Simulation summary

crystal	space group	functional	remark	formation energy per atom [eV per atom]
MgSc2Cd	Fm-3m, No. 225	HSE06	-	-0.20
NbRu2	P6_3/mmc, No. 194	HSE06	doubtful: it includes the strain energy of another functional's geometry	0.06
VSn	R-3m, No. 166	PET-OMAD-S (machine-learned potential)	-	0.23
Ga3InP3Sb	Amm2, No. 38	HSE06	-	-0.37
InAl3P2As2	Cm, No. 8	PET-OMAD-S (machine-learned potential)	-	-0.41
GaB3Sb3As	Pmm2	PBEsol	-	0.26
TaNbCN	P-3m1, No. 164	GAM	-	0.03
Cd3HgZn2TeSe5	Cm, No. 8	PBEsol+D3(BJ)	doubtful: it includes the strain energy of another functional's geometry	-0.40
Ca3CuAg2	P4/mmm, No. 123	PET-MAD-S 1.6 (machine-learned potential)	-	-0.19
MgPd2O3	Immm, No. 71	r²SCAN	-	-1.02
Zr3PtNi2Zn3	P-62m	TM	-	-0.52
Na2HgSiSe4	I-42m, No. 121	PET-OMat-S (machine-learned potential)	-	-0.66
In4AuSb5	I-4, No. 82	HSE06	-	-0.09
Ca7MgSi4	P-43m, No. 215	HSE06	-	-0.42
Ga2BN2P	Imm2, No. 44	r²SCAN	-	-0.51
Ag2CdSnS2Se2	Fmm2, No. 42	PBEsol	-	-0.32